Calculated properties

compound	system	theory	remark	result
a free-standing (001) film of 6 cation layers cut from tetragonal (P42/nmc) HfO2	indexed on a 3.6 × 3.6 × 5.2 Å cell, with 2 × (O replaced by 2 F) on each face per 25 Å² cell	r2SCAN+rVV10	not checked against measurements; it may have no barrier to the lower form; only metastable	change from the bulk in the spacing between cation layers 1 and 2 (counted from the surface, mean of both faces) 7.1 %; change from the bulk in the spacing between cation layers 2 and 3 (counted from the surface, mean of both faces) -1.9 %; change from the bulk in the spacing between cation layers 3 and 4 (counted from the surface, mean of both faces) -1.7 %
polar o-phase (Pca21) ZrO2 (001) film with 12 layers of metal ions and vacuum on both sides	P_s along c, 1×2 surface mesh, O²⁻ added to and removed from the positive and negative faces respectively, 1 each per 53 Å² cell	r2SCAN+rVV10	not checked against measurements	change from the bulk in the spacing between cation layers 1 and 2 (counted from the polarization's positive face) 1.2 %; change from the bulk in the spacing between cation layers 2 and 3 (counted from the polarization's positive face) -1.2 %; change from the bulk in the spacing between cation layers 3 and 4 (counted from the polarization's positive face) -1.2 %; change from the bulk in the spacing between cation layers 4 and 5 (counted from the polarization's positive face) -0.2 %; change from the bulk in the spacing between cation layers 5 and 6 (counted from the polarization's positive face) -0.2 %; change from the bulk in the spacing between cation layers 6 and 7 (counted from the polarization's positive face) -0.1 %
free-standing (010) slab of monoclinic (P21/c) Hf0.5Zr0.5O2 with 2 cation layers	interleaved Hf and Zr atomic planes, adsorbate-free	r2SCAN+rVV10	this method missed its lab check; it may have no barrier to the lower form; only metastable	change from the bulk in the spacing between cation layers 1 and 2 (counted from the face with the higher vacuum level) -0.8 %